DFT results

Formula, Space group, System, Theory, Remark, Result
cubic Mg2Ge, -, "neutral B interstitial (B_i), 24 atoms per supercell", AM05, doubtful, total spin moment ms of the cell 0.004 μB; maximum local spin moment 0.002 μB
wurtzite AlN, P63mc, "Se replacing N (Se_N), 1-in-18 doping, with +0.75% equibiaxial strain parallel to (0001)", PBE+D4, doubtful, total spin moment ms of the cell 0.000 μB; maximum local spin moment 0.000 μB
MoSSe, P-6m2, "neutral Mo vacancy (next to 6 S), 24-atom cell", GGA-PBE, "doubtful: the moment doesn't fit the electron count, so bands are partly filled on this k-mesh", total spin moment ms of the cell 1.834 μB; maximum local spin moment 0.255 μB
alpha-Si3N4, P31c, "C replacing N (C_N) (site 4 of 4), 1/16 substitution", GGA-PBE, -, total spin moment ms of the cell 0.999 μB; maximum local spin moment 0.363 μB
HfZrO4, C2/m, "Sb substituting for Zr, 16.7% Sb", GGA-PBE, -, total spin moment ms of the cell 1 μB; maximum local spin moment 0.149 μB
rock-salt BaO, -, "neutral Ba-site vacancy (V_Ba), 32 atoms per supercell", revPBE, -, total spin moment ms of the cell 1.982 μB; maximum local spin moment 0.242 μB
Ge3Si3N8, Cc, "C replacing N (C_N) (site 4 of 8), 1/16 substitution", PBE+D3(BJ), doubtful, total spin moment ms of the cell 1 μB; maximum local spin moment 0.870 μB
Mo4SeS3Te4, -, "neutral Mo-site vacancy (V_Mo) (next to 3 S and 3 Te) in a sheet, 36 atoms per supercell", r²SCAN, doubtful, total spin moment ms of the cell 0.000 μB
MnS, I-4m2, "neutral O interstitial (O_i), 32 atoms per supercell", GGA-PBE, -, total spin moment ms of the cell 0.002 μB; maximum local spin moment 4.007 μB
H12CrN4Cl2I, C2/m, "neutral I-on-Cl antisite defect (I_Cl), 40 atoms per supercell", GGA-PBEsol, -, total spin moment ms of the cell 6 μB; maximum local spin moment 2.857 μB
InGaN2, P3m1, "Hg replacing In (Hg_In), 1/9 substitution", GGA-PBEsol, "doubtful: the moment doesn't fit the electron count, so bands are partly filled on this k-mesh", total spin moment ms of the cell 0.785 μB; maximum local spin moment 0.116 μB
In4SnS8, R3m, "P replacing S (P_S) (next to 2 In and 1 Sn), 1/16 substitution", r²SCAN, -, total spin moment ms of the cell 1 μB; maximum local spin moment 0.302 μB
GaInO3, R3c, "Pb replacing In (Pb_In), doped with 12.5% lead", GGA-PBE, doubtful, total spin moment ms of the cell 0.926 μB
NaIO2F2, Cmcm, "Hg replacing Na (Hg_Na), 1/4 substitution", LAK, doubtful, total spin moment ms of the cell 1 μB
MnNiTi2O6, R3, "neutral Mn-on-Ni antisite, 40-atom cell", GGA-PBE, -, total spin moment ms of the cell 8.998 μB; maximum local spin moment 4.258 μB
Y3GaAlN5, Cm, "neutral Y-site vacancy (V_Y) (site 1 of 3), 30 atoms per supercell", GGA-PBEsol, "doubtful: the moment doesn't fit the electron count, so bands are partly filled on this k-mesh", total spin moment ms of the cell 1.603 μB; maximum local spin moment 0.153 μB
CdZnSiO4, I212121, "neutral Zn-on-Si antisite, 28-atom cell", GGA-PBEsol, -, total spin moment ms of the cell 2 μB; maximum local spin moment 0.316 μB
delafossite CuAlO2, R-3m, "Au replacing Al (Au_Al), 1/7 substitution", mBJ, -, total spin moment ms of the cell 2 μB; maximum local spin moment 0.773 μB
Mg2Zn3O5, R3m, "N replacing O (N_O) (site 4 of 5), doped with 20% nitrogen", GGA-PBE, -, total spin moment ms of the cell 0.952 μB; maximum local spin moment 0.603 μB
In3AlN4, P3m1, "neutral N vacancy (site 4 of 4), 32-atom cell", GGA-PBEsol, doubtful, total spin moment ms of the cell 0.239 μB; maximum local spin moment 0.008 μB
InGa5N6, Cm, "neutral N vacancy (site 2 of 6), 36-atom cell", DFT-LDA, doubtful, total spin moment ms of the cell 0.000 μB; maximum local spin moment 0.000 μB
GeSi2N4, Pm, "neutral Ge-site vacancy (V_Ge) (site 1 of 2), 42 atoms per supercell", GGA-PBEsol, "doubtful: the moment doesn't fit the electron count, so bands are partly filled on this k-mesh", total spin moment ms of the cell 3.778 μB; maximum local spin moment 0.686 μB
TlI, I4/mmm, "neutral interstitial Tl (Tl_i), (001)-oriented, in-plane biaxial strain of +1%, supercell size 32 atoms", HSE, doubtful, total spin moment ms of the cell 1 μB
MgZnSe2, P3m1, "Sb substituting for Se (next to 4 Mg), 1 in 16", GGA-PBE, "doubtful: the moment doesn't fit the electron count, so bands are partly filled on this k-mesh", total spin moment ms of the cell 0.780 μB; maximum local spin moment 0.213 μB